DFT results

When a neutral O monovacancy (site 1 of 2) in YGe2TaO8 (I-4m2) (vs. pure elements, 36 atoms/cell) is calculated with r2SCAN, the E_form is 3.79 eV.
We ran r2SCAN on a neutral Ta vacancy (site 2 of 2) in TiTa2Nb3C3 (R3) (36-atom cell, from the pure elements) and found that its E_form is 5.43 eV.
We ran SCAN on neutral antisite Sn on the Ge sublattice (site 3 of 8) in SnGe4Si (P1) (vs. pure elements, 24 atoms/cell) (remark: doubtful: it includes the strain energy of another functional's geometry) and found that its E_form is 0.19 eV.
When a neutral Ta monovacancy in TaNi9Si2 (P4/mmm) (vs. pure elements, 48 atoms/cell) is calculated with r2SCAN, the E_form is 2.51 eV.
When a neutral S monovacancy (site 3 of 4) in Cd4ZnS4Se (Cm) (vs. pure elements, 30 atoms/cell) is calculated with LDA (remark: doubtful: it includes the strain energy of another functional's geometry), the E_form is 3.38 eV.
We ran rev-vdW-DF2 on a neutral Te vacancy (site 1 of 2) in SrGa2Te4 (Cccm) (28-atom cell, from the pure elements) (remark: doubtful: it includes the strain energy of another functional's geometry) and found that its E_form is 1.76 eV.
When a neutral Mg monovacancy (next to 10 Mg, 1 Si and 1 Zn) in Mg14ZnSi (P-6m2) (vs. pure elements, 32 atoms/cell) is calculated with HSE06 (remark: doubtful: it includes the strain energy of another functional's geometry), the E_form is 0.64 eV.
We ran r2SCAN on a neutral Mg monovacancy (site 2 of 3) in Mg3CdZn2S6 (R3m) (vs. pure elements, 48 atoms/cell) and found that its E_form is 6.28 eV.
We ran r2SCAN+rVV10 on a neutral Ni vacancy (site 3 of 7) in CoNi7Ge4 (Pm) (24-atom cell, from the pure elements) and found that its E_form is 0.54 eV.
We ran PBEsol on a neutral Ga vacancy in GaAlNAs (P2221) (32-atom cell, from the pure elements) and found that its E_form is 0.86 eV.
We ran PET-OMat-S (machine-learned potential) on a neutral Sn monovacancy in Nb5GaSn2 (C2/c) (vs. pure elements, 32 atoms/cell) and found that its E_form is 3.07 eV.
We ran r2SCAN on neutral antisite Zr on the Pd sublattice (next to 8 Pd and 4 Zr) in ZrPd6Bi (P4/mmm) (vs. pure elements, 32 atoms/cell) and found that its E_form is 1.12 eV.